Simulation summary

PtTa2S2Se4 (C2/m) was studied in r2SCAN-L, where its calculated band gap equals 0.00 eV.
Within GLLB-SC, Pb2CN2Cl2 (C2/m) is found to have a calculated band gap of 4.23 eV.
Within PBEsol+DMFT, CaNbIr2Al(100) (#119) (thickness t = 6.2 Å) is found to have a calculated band gap of 0.00 eV.
Within r2SCAN+SOC, WRu3Al2(110) (#123) (thickness t = 8.5 Å) is found to have a calculated band gap of 0.00 eV.